Calculated properties

With DFT (PBEsol), we obtain for the band of the antisymmetric C-H stretch of CH2 bonded to two C (one mode per cell) at the reacting site before the step O-Ru(EtCp)* + N2H4 → O-Ru(NHNH2)* + EtCpH (earlier: Ru(EtCp)(dmpd) binds at O-H and loses dmpd as Hdmpd; dmpd = 2,4-dimethylpentadienyl) on α-cristobalite SiO<sub>2</sub>(101) surface with 4.9 single silanol groups per nm² (1.6 nm² per periodic cell) (remark: not checked against measurements; another conformer than in r2SCAN+rVV10) an infrared band strength per cell for out-of-plane polarisation of 1.9 km/mol.